First-principles data

Crystal & Symmetry & System & Theory & Result \\
\hline
AuCa$_4$ & Pm$\bar{3}$m & same cell size and shape as Ca$_4$Ni & PBEsol & density of electronic states g(E) within roughly 0.2 eV on either side of the Fermi level 0.981 states/eV per atom; unscreened plasma energy averaged over polarisation directions 3.102 eV; ρ$_{0λ}$ averaged over transport directions 26.28 10⁻¹⁶ Ω m² \\
C$_4$Si$_3$Ta & R3m & - & rev-vdW-DF2 & density of electronic states g(E) within roughly 0.2 eV on either side of the Fermi level 0.335 states/eV per atom \\